Computed values

Q: What does GGA-PBEsol give for Pb2HfGeN4 in Cm?
A: The compression modulus is 88 GPa.

Task: estimate the PET-MAD-S 1.6 (machine-learned potential) result for RaHfO3 in Pm-3m, cubic.
Answer: speed of sound (longitudinal, polycrystalline) 5.094 km/s, transverse wave speed c_T in a polycrystalline solid 2.873 km/s and Θ_D (elastic) 383.2 K

Q: What does HSE06 hybrid DFT give for FePdP in P4/nmm?
A: The DOS within ~0.2 eV of E_F is 0.358 states/eV per atom, the DOS spin polarization near E_F is -19.82 % and the largest local spin magnetic moment μ_spin is 2.469 μB.

Task: estimate the SOGGA result for Sn2F3Br in Cmcm, orthorhombic.
Answer: electron band mass 0.49 m0

Q: What does r2SCAN meta-GGA give for Ga3B2As5 in R3m, rhombohedral (remark: without LO-TO splitting)?
A: The highest optical phonon frequency at Γ is 659 1/cm.

Task: estimate the HSE06 hybrid DFT result for Cd6Zn2Se5Te3 in P3m1.
Answer: calculated lowest direct bandgap 0.891 eV and directionally averaged hole effective mass (harmonic mean) 0.340 m0

Q: What does HSE06 hybrid DFT give for Al2SeS in P2/m, monoclinic?
A: The lowest zone-centre optic mode frequency (negative when imaginary) is 65.59 1/cm.

Task: estimate the SevenNet-l3i5 (machine-learned potential) result for CsRbOsO2F4 in Cm, monoclinic ((001) biaxial strain, ε = -3%).
Answer: ΔE vs. the undeformed cell 4.064 meV per atom and average of the two in-plane principal stresses (tension taken as positive) -1.153 GPa

Q: What does r2SCAN+D3(BJ) give for AcF2I in P-3m1, trigonal (-2.4% [1-100] uniaxial strain, lateral dimensions fixed)?
A: The average nearest-neighbor distance is 2.718 Å, the shortest center-to-vertex distance in the I coordination polyhedron is 3.398 Å and the distance from I to its farthest first-shell neighbor is 3.586 Å.

Q: What does HSE06 hybrid DFT give for Ag2CoSnS4 in I-42m (+0.8% biaxial strain in the (100) plane)?
A: The calculated energy band gap is 1.5 eV.

Task: estimate the MACE-MPA-0 (machine-learned potential) result for Ga2PSb in R3m, rhombohedral ((0001) biaxial strain, ε = -2.4%).
Answer: lowest zone-centre optic mode frequency (negative when imaginary) 37.20 1/cm

Task: estimate the BEEF-vdW result for HfW2C3 in P-3m1.
Answer: E_form -0.2 eV/atom